Calculated properties

With r2SCAN, we obtain for neutral antisite W on the S sublattice in SSeW (space group P-6m2) (24-atom supercell) a net spin moment of the cell of 2 μB and a largest spin moment on one atom of 1.476 μB. Calculations on a Si substitutional on P in HfN3P (space group Amm2) (substituted fraction x = 1/6) with PBEsol (remark: doubtful) yield a net spin moment of the cell of 0.250 μB and a largest spin moment on one atom of 0.014 μB. With LAK, we obtain for a neutral Hf vacancy in HfZrO4 (space group Pc) (24-atom cell) a net spin moment of the cell of 4 μB and a largest spin moment on one atom of 0.712 μB. With HSE06, we obtain for a Si substitutional on P in Al2NP (space group P3m1) (substituted fraction x = 1/9) (remark: doubtful) a net spin moment of the cell of 0.250 μB and a largest spin moment on one atom of 0.046 μB. Calculations on a neutral native O interstitial in ClNa3O (space group Pm-3m) (40-atom supercell) with PBE yield a net spin moment of the cell of 1.999 μB and a largest spin moment on one atom of 1.051 μB. Calculations on a Cu substitutional on Pt in GePt2SiTi2 (space group P-4m2) (substituted fraction x = 1/8) with r2SCAN+rVV10 yield a net spin moment of the cell of 0.946 μB and a largest spin moment on one atom of 0.143 μB. With PBE+D3, we obtain for a Sn substitutional on Bi (site 1 of 3) in a sheet of Bi3SbSe3Te3 (substituted fraction x = 1/6) (remark: doubtful: the moment doesn't fit the electron count, so bands are partly filled on this k-mesh) a net spin moment of the cell of 0.765 μB and a largest spin moment on one atom of 0.135 μB. Calculations on a neutral Si vacancy in Ge3N8Si3 (space group P31c) (28-atom supercell) with r2SCAN yield a net spin moment of the cell of 4 μB. With HSE06+D3(BJ), we obtain for Sn substituting for P (site 1 of 3) in Ga3Al3P5As (space group Pmm2) (1 in 10) (remark: doubtful) a net spin moment of the cell of 0.500 μB and a largest spin moment on one atom of 0.163 μB. Calculations on a N substitutional on O (next to 2 Nb) in Ba2NbO6Ru (space group P4/mmm) (8.33% N-doped) with revPBE (remark: doubtful) yield a net spin moment of the cell of 2.961 μB and a largest spin moment on one atom of 1.023 μB. With r2SCAN+rVV10, we obtain for a neutral Si vacancy (site 2 of 2) in HfO8Si2Zr (space group I-4m2) (36-atom supercell) a net spin moment of the cell of 3.999 μB and a largest spin moment on one atom of 0.757 μB. Calculations on Pb substituting for In (site 3 of 3) in InAlN2 (space group P3m1) (1 in 9) with LDA yield a net spin moment of the cell of 0.920 μB and a largest spin moment on one atom of 0.116 μB. With vdW-DF-cx, we obtain for a neutral As vacancy in Al2AsP (space group P-4m2) (32-atom supercell) a net spin moment of the cell of 0.926 μB and a largest spin moment on one atom of 0.129 μB. Calculations on a neutral Hf vacancy in Hf2N2O (space group I4/mmm) (25-atom supercell) with r2SCAN yield a net spin moment of the cell of 4.002 μB. Calculations on a Bi substitutional on Sn in S4SnTi (space group P3m1) (substituted fraction x = 1/4) with LDA (remark: doubtful) yield a net spin moment of the cell of 0.000 μB and a largest spin moment on one atom of 0.000 μB. With LAK, we obtain for a Pd substitutional on Cu in CrCuS2 (space group R3m) (substituted fraction x = 1/7) a net spin moment of the cell of 20 μB and a largest spin moment on one atom of 3.090 μB. With PBE, we obtain for a Br substitutional on Te in AlGaLi2Te4 (space group I-4) (25% Br-doped) a net spin moment of the cell of 0.973 μB and a largest spin moment on one atom of 0.194 μB. Calculations on a Se substitutional on Cl in B2 ClK (substituted fraction x = 1/16) with HSE06 yield a net spin moment of the cell of 1 μB and a largest spin moment on one atom of 0.508 μB. Calculations on S substituting for Cl in Ac2O2BrCl (space group P4mm) (1 in 4) with r2SCAN+D3(BJ)-ATM yield a net spin moment of the cell of 1 μB and a largest spin moment on one atom of 0.698 μB. With PBE, we obtain for a neutral N vacancy in AlN (36-atom supercell) a net spin moment of the cell of 0.999 μB and a largest spin moment on one atom of 0.037 μB. With r2SCAN, we obtain for a neutral Sn vacancy in Ge2N4Sn (space group P2_1/m) (28-atom supercell) a net spin moment of the cell of 4 μB and a largest spin moment on one atom of 0.649 μB. With PBE+D3, we obtain for a neutral Ga vacancy in GaSb (32-atom supercell) a net spin moment of the cell of 0.950 μB and a largest spin moment on one atom of 0.109 μB. Calculations on a neutral Ga vacancy in Ga3O7P (space group R3m) (33-atom supercell) with LDA yield a net spin moment of the cell of 3 μB and a largest spin moment on one atom of 0.492 μB. Calculations on a neutral Al vacancy (site 1 of 3) in Ga2Al3AsSb4 (space group Cm) (30-atom cell) with PBEsol (remark: doubtful: the moment doesn't fit the electron count, so bands are partly filled on this k-mesh) yield a net spin moment of the cell of 0.552 μB and a largest spin moment on one atom of 0.045 μB. With PBE, we obtain for a neutral S vacancy in S2ScTl (space group P6_3/mmc) (+1% biaxial strain in the (0001) plane, 32-atom supercell) (remark: doubtful) a net spin moment of the cell of 0.257 μB and a largest spin moment on one atom of 0.028 μB. Calculations on a Cd substitutional on Bi in BiF4Na (space group R-3m) (substituted fraction x = 1/4) with r2SCAN yield a net spin moment of the cell of 1 μB and a largest spin moment on one atom of 0.075 μB. With PBE, we obtain for As substituting for Te in MgTe (space group Cmc21) (under +1.5% of biaxial strain in the (10-10) plane, 1 in 16) a net spin moment of the cell of 0.997 μB and a largest spin moment on one atom of 0.246 μB. With vdW-DF, we obtain for a neutral Zr vacancy in CaO3Zr (space group P3m1) (+2% biaxial epitaxial strain on (0001) (ordered-phase indexing), 30-atom simulation cell) a net spin moment of the cell of 2 μB and a largest spin moment on one atom of 0.743 μB. Calculations on neutral antisite Sb on the In sublattice (next to 1 P and 3 Sb) in In2PSb (space group P3m1) (36-atom supercell) with HSE06 (remark: doubtful) yield a net spin moment of the cell of 0.004 μB. With LDA, we obtain for a Bi substitutional on Te in Cd2MgTe4Zn (space group I-4) (6.25% Bi-doped) (remark: doubtful) a net spin moment of the cell of 0.981 μB and a largest spin moment on one atom of 0.411 μB. With PBE+D3(BJ), we obtain for a neutral Se vacancy (site 1 of 3) in Hf2Se3Te (space group P21/m) (24-atom cell) (remark: doubtful: the moment doesn't fit the electron count, so bands are partly filled on this k-mesh) a net spin moment of the cell of 1.659 μB and a largest spin moment on one atom of 0.246 μB. Calculations on a neutral Ti-on-Mn antisite in pyrophanite (MnTiO3) (space group R-3) (40-atom cell) with mBJ yield a net spin moment of the cell of 3 μB and a largest spin moment on one atom of 4.415 μB.